Computed values

We ran r²SCAN on La3SbO3 in C2/m, No. 12 and found that its mean nearest-neighbour (NN) distance of antimony for a coordination number of 21 is 3.805 angstrom.